Q: What does DFT (PBEsol) give for MnPd2In (Fm-3m) (+3% biaxial strain in the (001) plane)?
A: The orbital magnetic moment of the most magnetic element is 0.009 μB, the energy difference ΔE with respect to the unstrained lattice is 3.801 meV/atom and the average in-plane normal stress (+ tensile, − compressive) is 0.728 GPa.

Q: What does DFT (PBEsol) give for FeCo7 (Fm-3m)?
A: The volume per atom is 10 Å3/atom.

Q: What does PET-MAD-S 1.6 (machine-learned potential) give for cubic Ti3Ru (Pm-3n, cubic)?
A: The formation energy from the elements is -0.3 eV/atom.

Q: What does r2SCAN meta-GGA give for cubic HgS (Pm-3m, cubic)?
A: The mass density is 9.460 g cm⁻³, the nearest-neighbor distance averaged over all atoms is 2.982 Å, the cell parameter a is 3.444 Å and the avg. NN distance at the Hg site (8 neighbors) is 2.982 Å.
Measurements on HgS (phase not stated) find a density of 8.1 g/cm³ (given as specific gravity).

Task: estimate the DFT (PBEsol) result for Ti3Cu2In3 (P-62m) (+1.6% biaxial strain in the (0001) plane).
Answer: magnetic moment per atom 0.0 μ_B/atom

Task: estimate the DFT (PBEsol) result for trigonal LiIrS2 (P-3m1, trigonal).
Answer: calculated band gap Eg 1.1 eV

Q: What does DFT (PBEsol) give for Pd3Ni3Ag2AuSn6 (R3)?
A: The volume per atom is 18 Å3/atom.

Task: estimate the rVV10 result for monoclinic MnGeSe4 (C2/m, monoclinic) (without spin polarization).
Answer: volume per atom 21 Å3/atom

Q: What does DFT (PBEsol) give for orthorhombic TaNbB4 (Pmmm, orthorhombic)?
A: The volume per atom is 9 Å3/atom.

Q: What does PBEsol+D3 give for monoclinic C10H6Tl2F4N4 (C2/m, monoclinic) (remark: doubtful)?
A: The reciprocal of the direction-averaged inverse hole effective mass is 3.031 m_0.

Task: estimate the DFT (PBEsol) result for triclinic Co2NiPd2Al5 (P-1, triclinic).
Answer: volume per atom 13 Å3/atom

Task: estimate the SevenNet-0 (machine-learned potential) result for Ta2TiSi2C5 (P3m1) (at 10 GPa).
Answer: volume per atom 12 Å3/atom

Task: estimate the r2SCAN+rVV10 result for ZrTiO4 (P-421m) (+2% uniaxial strain along [001]).
Answer: volume per atom 12 Å3/atom

Task: estimate the r2SCAN+D3(BJ) result for monoclinic C6H18BGaO (P2_1/c, monoclinic) (pressure: 2 GPa).
Answer: reciprocal of the direction-averaged inverse hole effective mass 3.599 m_0

Task: estimate the r2SCAN meta-GGA result for tetragonal Sc4ZnAuAg6 (I4mm, tetragonal).
Answer: volume per atom 18 Å3/atom

Task: estimate the r2SCAN meta-GGA result for orthorhombic Ta2Nb2Ni5 (Immm, orthorhombic).
Answer: electronic density of states near the Fermi level (within about 0.2 eV) 0.910 states/eV per atom